Formula	Symmetry	System	Theory	Remark	Result
unsupported (100) nanosheet comprising 6 cationic layers of orthorhombic Pca21-HfO2	-	polar axis c, in-plane lattice relaxed, with areas as cut, bare	r2SCAN+rVV10	not checked against measurements; the film left that phase as it relaxed, and what it became depends on the search	out-of-plane distance between metal-ion layers 1 and 2, numbered from each free surface and averaged over the two 2.436 Å; out-of-plane distance between metal-ion layers 2 and 3, numbered from each free surface and averaged over the two 2.727 Å; out-of-plane distance between metal-ion layers 3 and 4, numbered from each free surface and averaged over the two 2.427 Å
gas-phase abstraction Ir(EtCp)(cod) + CH3 → Ir(cyclo[CH2CH2CHCHCH2CHCHCH])(EtCp) + CH4	-	cod: 1,5-cyclooctadiene	ωB97X-D3(BJ)	-	reaction entropy ΔSr (298 K, 1 bar) 0.9 J/(mol K); ZPE contribution to the enthalpy of reaction 1.6 kJ/mol
amorphous InGaZnO4 with 6.9 OH per nm²	-	reaction O-H* + HfCl4 → O-HfCl3* + HCl at a full inhibitor layer of (dimethylamino)trimethylsilane (bound by SiMe3(NMe2) + H* → SiC3H9* + C2H7N; 3.4 per nm²), 1.16 nm² cell, gas at 10 Pa	transition-state theory on rev-vdW-DF2//r2SCAN+rVV10	not checked against measurements; a product has no bond to the surface, and might desorb; a surface atom is drawn up, over an unknown barrier; from a constrained structure, not a true saddle; one patch of a glass that a learned potential made; the slab has a lower form; the true top may be higher; with estimated vibrations	base-10 logarithm of the per-site net rate in s⁻¹ at 150 °C, assuming no competing reactions -18.6; base-10 logarithm of the per-site net rate in s⁻¹ at 250 °C, assuming no competing reactions -15.5; base-10 logarithm of the per-site net rate in s⁻¹ at 350 °C, assuming no competing reactions -13.3
reaction NH3* → NH2* + H* on Ru(0001) precovered with 1.3 dmpd per nm²	-	1.59 nm² cell, dmpd: 2,4-dimethylpentadienyl	rev-vdW-DF2	this method missed its lab check on clean surfaces' barriers; the clean surface's cell may differ in width	ΔETS relative to the clean surface (gas-phase reference for both) 0.19 eV
amorphous Al2O3 surface with an OH density of 7.2 nm⁻²	-	reaction [C2H5O]* + Ru(tmm)(CO)3 → [C2H5O]Ru(tmm)(CO)2* + CO (Ru(tmm)(CO)3 = tricarbonyl(trimethylenemethane)ruthenium) at a full inhibitor layer of ethanol (bound by EtOH + OH* → C2H5O* + H2O; 5.4 per nm²), 1.11 nm² cell, gas at 10 Pa	transition-state theory on r2SCAN+rVV10	not checked against measurements; one patch of a glass that a learned potential made; the slab has a lower form; with estimated vibrations	Arrhenius activation energy Ea with the adsorbed state as initial state, T = 250 °C 2.07 eV; log10 of the attempt frequency for reaction from the adsorbed state in s⁻¹ at 250 °C 12.0; log10 of the rate constant from the adsorbed state in s⁻¹ at 250 °C -8.0; log10 of the backward rate constant (s⁻¹) at 250 °C 11.3; log10 of the probability of reaction per gas-surface collision at 250 °C -21.1
amorphous indium-gallium oxide (1:2 In:Ga)	-	In atom (neighbours O at 2.12, 2.15, 2.19, 2.20 and 2.35 Å; H at 1.97 Å; nearest metal Ga at 3.02 Å; 1.97 Å from the defect) at an O vacancy holding two H (charge 0; as two H on metals; the missing O was bonded to 1 In and 2 Ga; nearest metals Ga at 1.9 Å, In at 2.4 Å, In at 3.1 Å, Ga at 3.3 Å and Ga at 3.4 Å)	r2SCAN	not checked against measurements; a learned potential made the glass; includes a lasting rearrangement of the glass; with the core hole its sign may differ	ΔEB(In 1s, initial state) with respect to the pristine-film In average -0.39 eV; In 1s binding energy shift in the initial-state approximation, relative to the same atom without the defect 0.11 eV
HfO2:Al (Pca2₁, 6.25% cation-site substitution, 1.56% of O sites vacant for charge balance)	-	(111) film at +1% biaxial strain, one quasi-random Hf30Al2O63 cell, uniform polarization reversal with the polar and spacer layers swapping roles	r2SCAN+rVV10	-	mean anion–cation relative displacement 0.459 Å; effective charge per anion over the polarisation reversal path -1.93 e
Ca2Au2Pb	P4/mbm	r2SCAN structure	r2SCAN+SOC + Boltzmann transport with a constant mean free path	not checked against measurements	transverse Lorentz-force magnetoresistance Δρ/ρ (mean over three axes, B × MFP = 100 T nm) 2.0 %; transverse Lorentz-force magnetoresistance Δρ/ρ (mean over three axes, B × MFP = 1000 T nm) 42 %; three-axis-averaged longitudinal orbital magnetoresistance at Bλ = 100 T·nm 0.38 %; three-axis-averaged longitudinal orbital magnetoresistance at Bλ = 1000 T·nm 5.5 %
interstitial O2 molecule in amorphous In-Ga-Zn oxide (In:Ga:Zn = 2:1:1)	-	at a site beside a void where it rests at charge 0 as a triplet O2 molecule, with O bonded to no metal, and O bonded to Zn at 2.38 Å, In at 2.63 Å	r2SCAN	a learned potential made the glass; not checked against measurements, and a related check on crystals missed; one site in one model	effective Hubbard correlation energy U of the defect -0.25 eV
an O vacancy holding one H in amorphous In-Ga-Zn oxide (In:Ga:Zn = 3:2:1)	-	mean over sites, Fermi level at the conduction band minimum, against ½O2 and ½H2	HISS	a learned potential made the glass; not checked against measurements; some of its traps are shallow in r2SCAN, and may ionise in a larger cell	formation energy at charge -1 4.61 eV
amorphous Si3N4 with 4.3 NH2 and 4.3 NH per nm²	-	reaction [C4H8O]* + Ru(tmm)(CO)3 → [C4H8O]Ru(tmm)(CO)2* + CO (Ru(tmm)(CO)3 = tricarbonyl(trimethylenemethane)ruthenium) at a full inhibitor layer of butanal (bound by butanal → C4H8O*; 0.9 per nm²), 1.16 nm² cell, gas at 10 Pa	transition-state theory on r2SCAN+rVV10	not checked against measurements; a spectator ligand has slipped on or left its metal; its edge-sharing tetrahedra may be unusually reactive; one patch of a glass that a learned potential made; the slab has a lower form; with estimated vibrations	log10 of the attempt frequency for reaction from the adsorbed state in s⁻¹ at 250 °C 13.5; log10 of the rate constant from the adsorbed state in s⁻¹ at 250 °C -15.4
the gas-phase ligand exchange MoOF4 + Al(CH3)3 → MoO(CH3)F3 + Al(CH3)2F	-	-	ωB97M-V//ωB97X-D3(BJ)	-	Eckart transmission coefficient for the highest-energy transition state at 100 °C 1; Eckart transmission coefficient for the highest-energy transition state at 200 °C 1; Eckart transmission coefficient for the highest-energy transition state at 300 °C 1; Eckart transmission coefficient for the highest-energy transition state at 400 °C 1